isolated neutral He–Sn diatomic system, head-on approach along the lowest potential curve found, at the stated c.m. energy | scalar-relativistic Hartree-Fock (remark: not checked against measurements) | distance of closest approach r0 at E = 1000 eV: 0.2834 Å | distance of closest approach r0 at E = 3000 eV: 0.1606 Å
gaseous CoBr2 | PBE0-D3(BJ) | permanent electric dipole moment: 0.00 D | E(HOMO): -8.58 eV | computed HOMO–LUMO gap: 4.79 eV | zero point energy: 4.5 kJ mol⁻¹ | S°(298 K): 307 J/(mol K) | harmonic ν̃ of the most intense IR band: 411 cm-1
gas-phase dissociation CMe4 → CH2tBu + H, parent molecule: neopentane | ωB97M-V//ωB97X-D3(BJ) (remark: not checked against measurements) | bond strength (BDE, 0 K): 4.35 eV
bare Ru(0001), reaction HfCpCl3 → Hf(C5H5)Cl2* + Cl* (HfCpCl3 = trichloro(cyclopentadienyl)hafnium) at a full inhibitor layer of (dimethylamino)trimethylsilane (bound by SiMe3(NMe2) → SiC5H14N* + ½ H2; 1.9 per nm²), less one molecule per cell,, 1.57 nm² cell | r2SCAN+rVV10 (remark: an unconfirmed saddle) | Bader charge of the reacting Hf atom at the transition state: 1.98 e | Bader charge of the reacting Cl atom at the transition state: -0.59 e
gas-phase dissociative ionization e⁻ + MoCl3(OtBu) → MoCl3⁺ + OtBu + 2 e⁻ | ωB97M-V//ωB97X-D3(BJ) (remark: not checked against measurements) | 0 K thermochemical limit for the reaction: 12.52 eV
Cl on O's site in amorphous InGaZnO4 of low density (4.75 g/cm³), at an O site originally bonded to Ga at 1.82 Å, In at 2.06 Å, In at 2.11 Å, Fermi level at the conduction band minimum, against ½Cl2 and ½O2 | HISS (remark: a learned potential made the glass; not checked against measurements; one site in one model; the ion has left its site, so it's more like an interstitial near a neutral vacancy) | defect formation energy, q = -1: 2.08 eV
amorphous In-Zn mixed oxide with a molar In-to-Zn ratio of 1:1, O atom (bonded to 1 In and 3 Zn; 2.95 Å from the defect) at an O vacancy holding one H (charge +1; as H on metal; the missing O was bonded to 3 In and 1 Zn; nearest metals Zn at 2.0 Å, In at 2.2 Å, In at 2.2 Å, In at 2.7 Å and Zn at 3.3 Å) | r²SCAN (remark: such values missed their lab check; a learned potential made the glass) | ¹⁷O C_Q: -1.45 MHz | ηQ: 0.45
wurtzite AlN with Lu replacing Al at the 180° domain wall on (10-10), IDB* (zigzag) domain wall, total defect charge q = 0, one per 93 Å² of wall area, no bowing or kinks during wall motion | PBEsol on r2SCAN+rVV10 geometries (remark: not checked against measurements) | barrier to the wall stepping through the defect in the more favourable direction: 2.938 eV | activation energy of the single wall step that crosses the defect, taken in the harder direction: 3.035 eV | overall energy barrier for the domain wall to pass the defect, easier direction: 2.995 eV | overall migration barrier of the domain wall past the defect in the harder direction: 3.035 eV | pristine-wall migration barrier for the same area of wall: 2.868 eV
wurtzite GaN in P63mc, Cu on Ga's site, net spin 3 μB at charge +1 and 2 μB at charge 0 | DD-r2SCAN | (1+/0) CTL above the VBM: 0.52 eV | (1+/0) CTL below the CBM: 3.17 eV
SF6 adsorbed on amorphous SiO2 with 4.1 OH per nm², coverage 0.69 per nm², intact | r2SCAN+rVV10 (remark: one small patch, and a learned potential made the glass; the surface is metastable, as it has a lower form) | substrate deformation energy E_def,sub: 0.00 eV | adsorbate distortion energy: 0.01 eV | interaction energy between the distorted adsorbate and distorted surface: -0.42 eV | nonlocal vdW term of the adsorption energy: -0.28 eV
AlN(0001) with a full mixed monolayer on the first-layer Al atoms (75% NH2, 25% NH3), band of the N-H stretch of hydrogen-bonded NH3 bonded to Al (the higher in wavenumber of 2 such; 3 modes per cell), A_cell = 1.0 nm² | r2SCAN+rVV10 (remark: the slab has an unscreened polarization field) | intensity-weighted mean harmonic frequency: 3217 cm-1 | harmonic wavenumber with deuterium substituted for hydrogen: 2347 cm-1
HfZrO4 in Pc, #7, hydrogen-carbon pair (H_i–C_O), polar orthorhombic phase, alternating Hf/Zr (001) layers, charge state +3, O site coordinated by 2 Zr (2.04–2.16 Å) and 1 Hf (2.13 Å) | r²SCAN (remark: such values missed their lab check, which had only other elements) | ΔEB(Zr 3d) w.r.t. perfect bulk (initial-state approx., 1 atom, 2.3 Å from defect center): 0.93 eV | ΔEB(Hf 4f) w.r.t. perfect bulk (initial-state approx., 1 atom, 2.5 Å from defect center): 0.08 eV | ΔEB(Zr 3d) w.r.t. perfect bulk (initial-state approx., 1 atom, 2.8 Å from defect center): 0.36 eV | ΔEB(Zr 3d) w.r.t. perfect bulk (initial-state approx., 1 atom, 3.1 Å from defect center): 0.49 eV | ΔEB(Hf 4f) w.r.t. perfect bulk (initial-state approx., 1 atom, 3.1 Å from defect center): 0.50 eV | ΔEB(Zr 3d) w.r.t. perfect bulk (initial-state approx., 1 atom, 3.2 Å from defect center): 0.61 eV
amorphous In-Ga mixed oxide with a molar In-to-Ga ratio of 2:1, O atom (bonded to 2 In and 1 Ga; to 3 In and 1 Ga without the defect; 3.20 Å from the defect) at an O vacancy (charge +2; the missing O was bonded to 3 In and 1 Ga; nearest metals Ga at 2.1 Å, In at 2.4 Å, In at 2.6 Å, Ga at 3.2 Å and In at 3.3 Å) | HSE06 on r2SCAN geometries (remark: such values missed their lab check; a learned potential made the glass) | ¹⁷O C_Q: 5.77 MHz
polar orthorhombic (Pca21) Hf0.5Zr0.5O2, single-domain (011) epitaxial film at 0% in-plane biaxial strain, single Hf16Zr16O64 SQS, 1 ∥ long axis, 3 ∥ polarization defined relative to the fluorite phase | r2SCAN+rVV10 (remark: not checked against measurements) | d33,eff of a clamped film along the film normal: -1.90 pm/V
amorphous Ta2O5 with 4.7 OH per nm², reaction Ru(chd)(CO)3 → Ru(chd)(CO)2* + CO (Ru(chd)(CO)3 = tricarbonyl(1,3-cyclohexadiene)ruthenium), 1.27 nm² cell | r2SCAN+rVV10 (remark: one patch of a glass that a learned potential made; the slab has a lower form) | dTS(Ru–O) of the bond formed in the reaction: 2.58 Å | dTS(Ru–C) of the bond cleaved in the reaction: 2.72 Å | lower limit of the transition-state imaginary frequency: 95 cm-1 | ZPE correction to ETS (reference: separated reactants): -0.02 eV
hydroxyl-covered (0001) face of alpha-Al2O3 bearing 15.3 bridged OH groups per square nanometre, Cl atom (bonded to Si; accepting 2 H bonds from O; one of 2 alike) of intact adsorbed Si2Cl6, adsorbate coverage of 0.73 per nm² | r2SCAN on r2SCAN+rVV10 geometries (remark: partly dissociated, with a bond stretched by over 18%; a bond of the surface opens) | Bader effective charge of chlorine in the ground state: -0.70 e | Bader charge on Cl in the core-hole state, including the charge of the hole: 0.01 e | gain in QTAIM electron population of the adsorbate due to the core hole (exaggerates the charge transfer): 0.15 | initial-state Cl 2p3/2 CLS range over like atoms (max − min): 0.30 eV